With transition-state theory on r2SCAN+rVV10 (no better than guessing on published processes), we obtain for the initial uptake of tetrakis(dimethylamido)hafnium with no inhibitor on Ru(0001), with a quarter layer of O in hcp hollows (2×2) versus amorphous HfO2 with 6.7 OH per nm² (gas-phase precursor at a pressure of 10 Pa) (remark: this method missed its lab check on sticking probabilities; first steps on ideal surfaces, not a film's selectivity; one patch of a glass that a learned potential made; this approach missed its lab check on selectivity; uptake on O-covered Ru may be too high) a log10 of the uptake rate on O-covered Ru over that on HfO2 (150 °C) of 0.0, a log10 of the uptake rate on O-covered Ru over that on HfO2 (250 °C) of 0.0 and a log10 of the uptake rate on O-covered Ru over that on HfO2 (350 °C) of 0.0.